PBE gives InAgKCsCl6 [No. 216] (remark: doubtful: it includes the strain energy of another functional's geometry) a ΔE_mix vs. Fm-3m Cs2AgInCl6 and Fm-3m K2AgInCl6 of 1.166 meV per atom.